| formula | space group | system | theory | remark | result | experimental value |
|---|---|---|---|---|---|---|
| RbLuTi$_2$O$_6$ | Amm2 | - | MACE-MPA-0 (machine-learned potential) | - | lowest zone-centre optic mode frequency (negative when imaginary) 16.84 cm-1 | - |
| Sn2GeC | Pmm2 | - | SCAN | - | volume per atom 21.5 Å^3/atom | - |
| SnO2 | C2/c | - | rev-vdW-DF2 | - | ΔE$_f$ -1.55 eV atom⁻¹ | SnO2 (tetragonal, P42/mnm): formation enthalpy -577.63 kJ/mol (298 K) |
| tetragonal O<sub>6</sub>RuSnSr<sub>2</sub> | #87 | - | SevenNet-0 (machine-learned potential) | without LO-TO splitting | highest Γ-point phonon frequency 707 cm-1 | - |
| Li2FeNi3O8 | R-3m | -1.5% uniaxial strain along [0001] | PBEsol | doubtful | strain energy 1.532 meV/atom; uniaxial stress σ (positive in tension) -3.337 GPa | - |
| NbSeTe | P3m1 | - | LDA | doubtful: it includes the strain energy of another functional's geometry | E − E(P$\bar{6}$m2 order, 35% unlike pairs) -1.093 meV/atom | - |
| HfSnSe$_2$Te$_2$ | - | two-dimensional crystal, uniaxially strained in-plane by +4%, normal to a shortest lattice vector | PBE | - | a-axis lattice constant 3.854 Å; lattice parameter b 7.305 Å; average nearest-neighbor distance 2.735 Å; height difference Δz between the highest and lowest atoms 3.496 Å; minimum first-shell distance around Se 2.577 Å; distance from Se to its farthest first-shell neighbor 3.519 Å | - |
| SbGaAs$_2$ | R3m | - | SevenNet-0+D3(BJ) (machine-learned potential) | doubtful: the cell is unstable against strain in DFT | arithmetic mean of the Voigt and Reuss shear moduli 6.85 GPa; modulus of elasticity (Hill average) 19.63 GPa; C$_{11}$ 67.53 GPa; C$_{12}$ 39.69 GPa; C$_{13}$ 38.88 GPa; C$_{33}$ 67.90 GPa | - |
| MgCrO$_2$ | P4/mmm | - | SCAN | not the ground state | density of states within about 0.2 eV of the Fermi energy 0.226 states/eV per atom; average v$_F$ 4.019 10⁵ m/s; spin polarisation in the vicinity of the Fermi level 59.58 %; maximum atom-resolved spin moment 2.811 μ_B | - |
| ZnSiN$_2$ (zinc silicon nitride) | P3m1 | +0.8% axial strain in the [1$\bar{1}$00] direction | PBEsol | - | average strain perpendicular to the loading direction -0.197 % | - |
| lautite (CuAsS) | - | +2% biaxial (001) strain at constant perpendicular cell length | PBE | - | density of states within about 0.4 eV of the Fermi energy 0.106 states/eV per atom; strain energy 6.970 meV/atom; avg. in-plane stress (+ = tension) 2.689 GPa | - |
| Ba$_2$P | R$\bar{3}$m | - | r2SCAN+D3(BJ) | - | volume per atom 49.7 Å^3/atom | - |
| WRu3 | R-3m | - | r2SCAN | - | density of states within about 0.2 eV of the Fermi energy 1.417 states/eV per atom; average v$_F$ 3.300 10⁵ m/s | - |
| LiSrP | P$\bar{6}$2m | - | PBE | - | reciprocal of the direction-averaged inverse hole effective mass 0.292 m₀ | - |
| Zr4V4W3Re | C2/m | +2% uniaxial strain along [100] | MS2 | doubtful | density of states within about 0.4 eV of the Fermi energy 0.943 states/eV per atom | - |
| PdNi$_3$ | Fm$\bar{3}$m | - | PBE | doubtful: it includes the strain energy of another functional's geometry | ΔE$_f$ 0.14 eV atom⁻¹ | - |